ordered Ge₀.₅Si₂.₅N₄ (Pm), O-on-N substitution (O_N) (site 6 of 8), 1 of 16 replaced
functional: SevenNet-l3i5 (machine-learned potential)
substitution energy: -0.85 eV

PbZn (Pm3̄m), neutral O interstitial (Oᵢ), 32-atom supercell, Pb-rich conditions
functional: r2SCAN meta-GGA
remark: doubtful: it includes the strain energy of another functional's geometry
formation energy: -2.63 eV

ordered In₀.₅Ga₀.₅S (R3m)
functional: PBE+D3(BJ)
electron band mass: 0.16 m_e

CsFeS₂ (Imm2)
functional: r2SCAN meta-GGA
maximum site-projected spin moment: 3.269 μB